First-principles data

HSE06 gives tetragonal Cu1 Li1 Ru2 Sc4 (P4/mmm, #123) ((1,1) superlattice) an E_f of -0.48 eV atom⁻¹.
SevenNet-0 (machine-learned potential) gives phi-AgIn₂ an E_f of -0.05 eV atom⁻¹.